Calculated properties

According to optB88-vdW//rev-vdW-DF2, bond scission SiH₂Cl₂* → SiH₂Cl* + Cl* on Ru/Si-terminated CsCl-structure RuSi(110) bearing 6.2 coadsorbed CO per nm² (A = 0.97 nm²) (remark: the same calculation in rev-vdW-DF2 missed its lab check on clean surfaces' barriers) has an activation barrier from the adsorbed reactant of 0.92 eV, an energy of the transition state relative to the gas-phase reactant of -0.07 eV and an energy of the transition state less that on the clean surface, both relative to the gas of 0.57 eV. At the B2GP-PLYP-D3(BJ)//ωB97X-D3(BJ) level, the gas-phase dissociative ionization e⁻ + MoCl4(thf)2 → MoCl3(thf)2 + Cl⁺ + 2 e⁻ (thf: tetrahydrofuran) (remark: not checked against measurements) shows a thermochemical threshold energy at 0 K of 15.92 eV. According to HISS, oxygen vacancy (V_O) close to the interface between amorphous ZrO₂ and amorphous SiO₂ (5.6 Å from interface 2 in a-SiO₂, coordinated by 2 Si, E_F at the a-ZrO₂ VBM, chemical potential referenced to O₂ molecules) (remark: one site in one model; includes a wider rearrangement of the stack; not checked against measurements) has a formation energy (charge +1) of 2.55 eV. According to PBEsol ΔSCF on r2SCAN+rVV10 geometries, a surface Al atom (bonded to 7 Al, and to C of the adsorbate; 0.4 Å above the adsorbate-free surface's top heavy atom) beside intact adsorbed CoCp(CO)2 on clean Al(111) (adsorbed at an areal density of 0.91/nm²) (remark: its lab check passed, but had no case like this; partly dissociated, with a bond stretched by over 18%) has a core-level Al 2p3/2 binding energy (from the Fermi level, calibrated to one measured line) of 72.72 eV and a core-level Al 2p3/2 binding-energy shift (relative to the substrate's own line) of 0.07 eV. At the r2SCAN+rVV10//rev-vdW-DF2 level, N2H4 adsorbed on Rh(211) precovered with 1.7 (MeCp) per nm² (1.78 nm² cell) (remark: the same calculation in rev-vdW-DF2 missed its lab check on clean surfaces; the layer has a lower arrangement that the search missed; the slab's lower magnetic state isn't used; the clean surface's cell may differ in width) shows a change in adsorption energy from the clean surface (positive if weaker) of 0.30 eV. At the optB88-vdW//rev-vdW-DF2 level, the reaction HCOOH* → HCO* + OH* on Ir(211) precovered with 1.6 hfac per nm² (1.82 nm² cell, hfac: hexafluoroacetylacetonate) (remark: the same calculation in rev-vdW-DF2 missed its lab check on clean surfaces' barriers; the barrier may be too high, as the path starts above the reactants' lowest state; the clean surface's cell may differ in width) shows an energy of the transition state less that on the clean surface, both relative to the gas of 0.17 eV. According to DFT-HSE06, Nb on Hf's site next to a vacancy of O in monoclinic HfO2 (space group P21/c) (charge +2, spin 1/2, on the O site with 3 Hf at a mean 2.08 Å, about C1 symmetry, nucleus: O with 3 Hf at 2.17 to 2.24 Å and 1 Nb at 2.18 Å, 2.18 Å from the atom with the most spin) has an isotropic ¹⁷O hyperfine coupling a of -6.80 MHz, an axial ¹⁷O hyperfine coupling b (A∥ = a + 2b) of -2.31 MHz, a quadrupole coupling eQVzz/h of ¹⁷O of 0.56 MHz, a field-gradient asymmetry η of 0.75, a net spin on the atom (in its Voronoi cell) of 0.018 electrons and a net s spin on the atom (in its PAW sphere) of 0.001 electrons. According to rev-vdW-DF2, an ordered monolayer of the carboxylic acid C12H25NO2 (R-COOH → RCOO* + ½ H2, R = 11-aminoundecyl) on bare TiN(100) surface (3.74 molecules/nm², 1 per cell) (remark: not checked against measurements) has a reaction energy per molecule (from the uncoated surface and the gas, negative if favourable) of -3.23 eV, a reaction energy per area (from the uncoated surface and the gas, negative if favourable) of -12.1 eV/nm² and a work function of the uncoated surface of 3.20 eV. According to HSE06 on r2SCAN geometries, an extra Ag atom in amorphous Al3O3N (charge +1, mean over cells) (remark: not checked against measurements; a learned potential made the glass; a lower path may be missing) has a barrier to migrate 10 Å from its lowest site of 2.46 eV. At the DFT-r2SCAN level, an O atom (neighbours Zn at 1.98 Å (which has 4 O), Zn at 2.00 Å (4 O), In at 2.10 Å (4 O), In at 2.39 Å (6 O)) in amorphous indium zinc oxide with an atomic In:Zn ratio of 1:1 (defect-free, melt-quenched sample 6) (remark: not checked against measurements; a learned potential made the glass) shows an initial-state O 1s binding-energy shift (relative to its element's mean in the defect-free film) of 0.47 eV. According to transition-state theory on rev-vdW-DF2//r2SCAN+rVV10, the ligand transfer F* + AlCl(CH3)2 → Cl* + AlF(CH3)2, which hands Cl to a top Hf atom (originally bonded to 6 F; already with 1 Cl in place of as many F) on HfF₄(100) slab (cell area 1.52 nm²) (remark: r2SCAN+rVV10 missed its lab check on barriers; a higher saddle may lie on the way; a lower path may exist; the products lie above the transition state; the saddle may be that of another motion) has a log10 of the rate constant of crossing the barrier in s⁻¹ (from the adsorbed state, 150 °C) of 4.7, a log10 of the rate constant of crossing the barrier in s⁻¹ (from the adsorbed state, 250 °C) of 6.4 and a log10 of the rate constant of crossing the barrier in s⁻¹ (from the adsorbed state, 350 °C) of 7.5. At the RPBE level, W migration by the vacancy mechanism in rock-salt TaC (space group Fm-3m) (path: the lowest for long-range travel, on Ta's site, paired with a vacancy of Ta) (remark: a rival form or path lies close; not checked against measurements) shows a lowest principal value of the saddle's elastic dipole less the ground state's orientation average (positive if it expands the crystal) of 3.8 eV, a middle principal value of the saddle's elastic dipole less the ground state's orientation average (positive if it expands the crystal) of 11.0 eV and a highest principal value of the saddle's elastic dipole less the ground state's orientation average (positive if it expands the crystal) of 34.4 eV.